Calculated properties

An O atom (bonded to 2 In and 1 Ga; 2.76 Å from the defect) at an O vacancy holding two H (charge +2; as one H on metal and a hydroxyl; the missing O was bonded to 4 In; nearest metals In at 2.1 Å, In at 2.3 Å, In at 2.5 Å, In at 2.6 Å and Ga at 3.3 Å) in In-Ga-Zn oxide (amorphous, 4:1:1 metal atomic ratio) was studied in LAK on r²SCAN geometries (remark: such values missed their lab check; a learned potential made the glass), where its quadrupole coupling C_Q of ¹⁷O equals 5.14 MHz.